Simulation summary

Within HSE06-D3(BJ)//r2SCAN+rVV10, the reaction PH3(g) → PH2* + H* (dissociative adsorption) at two neighbouring atoms of a step's edge (bare Si and bare Si) on otherwise H-covered Si(001)-2×1 with unrebonded SB steps (4.73 nm² cell) (remark: r2SCAN+rVV10 missed its lab check on barriers; a spin crossing wasn't calculated) is found to have a ΔE‡ (from the adsorbed state) of 0.12 eV, a saddle-point energy relative to the separated reactants of -1.02 eV and a reverse reaction barrier of 1.56 eV.
The etch step (*O)Si(OH)3 + H2O(g) + H2O(g) → *OH + H2O(g) + Si(OH)4(g) (H2O breaking the last Si-O back bond, with a second H2O as the proton's relay; once the site has reacted with 1 H2O) on SiO2(0001) (α-quartz, 9.7 geminal SiOH/nm²) (lateral cell size: 1.44 nm²) was studied in HSE06-D3(BJ)//r2SCAN+rVV10 (remark: r2SCAN+rVV10 missed its lab check on barriers; a higher saddle may lie on the way), where its barrier height ΔE‡ above the adsorbed pre-reaction complex equals 2.31 eV, its relative TS energy (separated reactants = 0) equals 1.16 eV and its ΔE‡_rev (adsorbed products → TS) equals 2.10 eV.